When F* on Si-terminated tetragonal WSi₂(112) is calculated with optB88-vdW//rev-vdW-DF2 (remark: the same calculation in rev-vdW-DF2 missed its lab check), the chemisorption or physisorption energy (negative if bound) is -5.63 eV and the E_form using HF gas and H₂ gas as references is -1.84 eV. When the reaction [C2H5S]* + HfCp(NMe2)3 → NMe2* + [C2H5S]Hf(C5H5)(NMe2)2 (HfCp(NMe2)3 = (cyclopentadienyl)tris(dimethylamido)hafnium) at a full inhibitor layer of diethyl sulfide (bound by Et2S → C2H5S* + C2H5*; 2.7 per nm²) on W(110) (clean surface) (1.48 nm² supercell) is calculated with r²SCAN+rVV10 (remark: not checked against measurements; from a constrained structure, not a true saddle), the ETS − E(separated reactants) is 1.90 eV and the surface reaction barrier starting from the adsorbed state is 2.68 eV. We ran r2SCAN meta-GGA on an O atom (bonded to 4 In; to 4 In and 1 Ga without the defect; 3.04 Å from the defect) at interstitial H (charge -1; as a hydroxyl; nearest metals Ga at 2.5 Å, Ga at 2.5 Å, In at 2.5 Å, In at 2.6 Å and In at 2.7 Å) in In-Ga-O in the amorphous phase (In:Ga at. ratio 3:1) (remark: not checked against measurements; a learned potential made the glass; metals trap two of the electrons, and in HSE06 such forms are almost never as stable as charge +1; without the cell's charged background, about 0.2 eV higher per unit of positive charge; with the core hole its sign may differ) and found that its O 1s XPS binding energy shift (initial-state approximation) referenced to the mean of all O sites in the defect-free film is -0.15 eV and its defect-induced initial-state shift in the O 1s binding energy of the same atom is -0.20 eV. We ran ωB97M-V/SMD//B3LYP-D4 on the aqueous cleavage of the Si-O bond of Si(NH2)3-OSiH3 (a cluster model of silicon oxynitride) by OH⁻ (3 further explicit waters, etchant at 1 mol/L, associative path) (remark: this method missed its lab check; the change with temperature is unreliable) and found that its ΔG‡(80 °C, largest rise from reactants or any earlier minimum) is 78.9 kJ/mol and its log₁₀(k_TST/s⁻¹) per bond (80 °C, [etchant] = 1 M) is 1.2. We ran r²SCAN+rVV10 on Ga adatom on free-standing 1L 1H-MoS₂ with a MoS6 nanopore (one Mo and all six S bonded to it absent) (at the relaxed adatom position) and found that its net atomic charge of Ga from Bader analysis is -0.16 e, its Hirshfeld spin population of Ga, N↑ − N↓ is 0.02 μB, its total magnetic moment is 1 μB and its shortest gallium–molybdenum distance is 2.96 angstrom. When AlMe2Cl adsorbed on amorphous SiO2 with 4.1 OH per nm² (molecular adsorption, coverage 0.69 nm⁻²) is calculated with RPBE-D3//r²SCAN+rVV10 (remark: the same calculation in r2SCAN+rVV10 missed its lab check; one small patch, and a learned potential made the glass; the surface is metastable, as it has a lower form), the E_ads (vs. ½ [AlMe2Cl]2) is -0.69 eV. We ran harmonic transition-state theory on RPBE//rev-vdW-DF2 on the reaction AlH2(hfac)* → AlH(hfac)* + H* on Ru(0001) (hfac: hexafluoroacetylacetonate) and found that its decadic logarithm of the forward rate coefficient in s⁻¹ at 200 °C is 12.8, its decadic logarithm of the forward rate coefficient in s⁻¹ at 300 °C is 12.8, its decadic logarithm of the forward rate coefficient in s⁻¹ at 400 °C is 12.8, its common logarithm of the rate constant of the back reaction in s⁻¹ per site, at 300 °C and unit coverages is 11.3 and its log10 of the reaction probability per gas-surface collision at 300 °C is 0.0. When Si_Ga-Fᵢ in InGaZnO₄ (IGZO) (P2/m) (Ga and Zn ordered in rows, charge +1, spin 1/2, about C1 symmetry, nucleus: Si with 4 O at 1.64 to 1.68 Å, part of the defect, 4.23 Å from the atom with the most spin) is calculated with HSE06 hybrid DFT (remark: a lower, rearranged state exists; the isotropic part lacks core polarization), the smallest-magnitude principal value of the ²⁹Si hyperfine tensor is 0.00 MHz, the ²⁹Si A-tensor principal component of second-largest magnitude is 0.41 MHz and the ²⁹Si HF tensor principal value Aii (largest in magnitude) is 0.50 MHz. We ran PBEsol on HSE06 geometries on Cd on Si's site in diamond cubic Si (Fd-3m) (charge 0, spin 1, about C3v symmetry, nucleus: Si with 4 Si at 2.36 Å, 5.84 Å from the atom with the most spin, mean of 6 alike) (remark: the ground state is unsure) and found that its local spin population from Voronoi analysis is 0.016 electrons. We ran r²SCAN+rVV10 on a shorted capacitor of polar (Pca21) HfO2 (001) between W-ended WN(0001) electrodes (8 cation planes thick, NiAs-type WN strained to fit the film, abrupt single-domain model, polarization counted from cubic fluorite, planes counted from the interface that the polarization points away from) (remark: not checked against measurements; the electrode is strained by up to 6.7%) and found that its average Bader charge of the cations in cation plane 7 is 2.65 e and its average Bader charge of the cations in cation plane 8 is 2.30 e. When a perovskite-type SrTiO₃/SrSnO₃ superlattice with (001) interfaces (repeat unit of 1 then 1 cation layers, unstressed, symmetry P1, pseudocubic cell with b ≥ a) is calculated with r²SCAN+rVV10 (remark: not checked against measurements; its symmetry isn't settled), the a-axis length is 3.951 angstrom, the cell parameter along the b axis is 3.956 angstrom, the unit cell parameter c is 3.995 angstrom, the cell volume per formula unit is 62.45 Å^3, the mean bridging-anion bond angle between neighbouring octahedra is 166.3 ° and the maximum lattice angle deviation from 90° is 0.2 °. When polar orthorhombic (Pca21) HfO2 with La on 12.5% of the cation sites and compensating vacancies on 3.12% of the O sites ((001) film at 0% biaxial strain, one quasi-random Hf28La4O62 cell) is calculated with DFT-LDA (remark: not checked against measurements), the calculated energy band gap (counting any defect levels) is 3.78 eV. When Mg2Ni3Si (R-3m) is calculated with r²SCAN + Boltzmann transport (remark: this method missed its lab check), the phonon-limited electrical resistivity along a at 673 K is 56.0 μΩ·cm, the c-axis phonon-limited resistivity at 673 K is 16.1 μΩ·cm and the direction-averaged phonon-limited resistivity at 673 K is 30.6 μΩ·cm. When CrB-type strontium monogermanide (crystal structure from r2SCAN, cell edges c, a, b in order of increasing length) is calculated with r²SCAN+SOC + Boltzmann transport with a constant mean free path (remark: the same calculation in r2SCAN missed its lab check; so anisotropic that a polycrystal's value can lie far from the mean), the initial slope dρ_H/dB of the ordinary Hall resistivity for B ∥ a at 295 K (negative if electron-like) is -18.6 ×10⁻¹⁰ m³/C, the initial slope dρ_H/dB of the ordinary Hall resistivity for B ∥ b at 295 K (negative if electron-like) is 7.98 ×10⁻¹⁰ m³/C, the ordinary part of the weak-field Hall coefficient at 295 K for H//c (RH < 0 if electron-like) is -17.7 ×10⁻¹⁰ m³/C and the direction-averaged ordinary low-field Hall coefficient RH at 295 K (negative for electrons) is -9.44 ×10⁻¹⁰ m³/C. We ran HSE06 hybrid DFT on diffusion of the Cl_O-Vac_O complex in corundum (aluminum oxide) (path: the lowest for long-range travel, charge +3) (remark: the pair may not be bound; not checked against measurements) and found that its diffusion barrier is 2.25 eV. When an N vacancy near the interface of Si3N4 on Si(001) (0.2 Å into the amorphous Si3N4 from interface 2, at a site bonded to 3 Si) is calculated with TASK (remark: one site in one model; shallow levels aren't counted; a nearby site is lower; a lower state of another sort isn't counted), the charge state of lowest formation energy with EF at the silicon valence band edge is 1 e and the stable charge state at the Si CBM is -1 e. We ran HSE06 hybrid DFT on an O vacancy with added N near the interface of amorphous HfO2 on amorphous InGa3Zn2O8 (2.5 Å into the amorphous InGa3Zn2O8 from interface 1) (remark: one site in one model; shallow levels aren't counted; includes a wider rearrangement of the stack; its depth differs with its charge) and found that its stable charge state at the VBM of amorphous InGa₃Zn₂O₈ is 4 e and its stable charge q with the Fermi energy at the amorphous InGa₃Zn₂O₈ conduction-band edge is -1 e. We ran ωB97X-D3(BJ) on gaseous BCl3(NMe3)⁺ (doublet, in loosely held pieces, cation of: trichloro(trimethylamine)boron) and found that its E_ZPE is 3.484 eV. We ran rev-vdW-DF2 on the reaction Rh(C2H4)2(acac)* → Rh(CH3C(O)CHC(CH2)O)(C2H4)2* + H* on Rh(211) (acac: acetylacetonate) and found that its carbon-hydrogen distance in the activated complex (bond being broken) is 1.45 angstrom, its magnitude of the imaginary vibrational wavenumber at the saddle point, slab kept rigid is 738 1/cm, its transition-state net Bader charge of the adsorbate is -0.37 e and its change in forward activation energy on including zero-point energy is -0.12 eV. We ran optB88-vdW//rev-vdW-DF2 on the splitting of surface-bound C₂H₆ into 2 surface-bound CH₃ fragments on aluminum-terminated Al₃Ta(110) (remark: the same calculation in rev-vdW-DF2 missed its lab check) and found that its barrier height from the adsorbed reactant to the transition state is 2.59 eV and its energy of the activated complex relative to the reactant in the gas phase is 2.33 eV. We ran optB86b-vdW on a bilayer of α-In2Se3-type In2S3 (fourfold side up) on α-In2Se3-type In2S3 (fourfold side down) in AbBcA AbCcA stacking (stacking sequence read from the bottom up, capital letters denote anions) (remark: not checked against measurements; sensitive to the choice of valence shells) and found that its energy relative to AbBcA BcAaB stacking is 103.37 meV per unit cell and its interlayer spacing d (between the facing atomic planes) is 3.683 angstrom. We ran transition-state theory on rev-vdW-DF2//r²SCAN+rVV10 on tricarbonyl(trimethylenemethane)ruthenium adsorbed on a full inhibitor layer of ethanol (bound by EtOH → C2H5O* + ½ H2; 4.7 per nm²) on bare Cu(111) (1.48 nm² cell, gas at 10 Pa) (remark: not checked against measurements; with estimated vibrations) and found that its lg θeq for molecular adsorption at 250 °C, with no reactions considered is -11.6. When wurtzite Zn0.67Mg0.33O with In on 8.33% of the cation sites and compensating vacancies on 4.17% of the cation sites (stress-free, one quasi-random Zn26Mg16In4O48 cell, single domain) is calculated with r2SCAN meta-GGA (remark: not checked against measurements), the elastic tensor component C11 is 190 GPa, the elastic tensor component C12 is 118 GPa, the elastic tensor component C13 is 95 GPa, the elastic tensor component C33 is 104 GPa and the elastic tensor component C44 is 46 GPa. When the gas-phase dissociative ionization e⁻ + SiH2MeCl → SiHMeCl⁺ + H + 2 e⁻ is calculated with ωB97M-V//ωB97X-D3(BJ) (remark: not checked against measurements), the thermochemical reaction threshold ΔE(0 K) is 11.06 eV.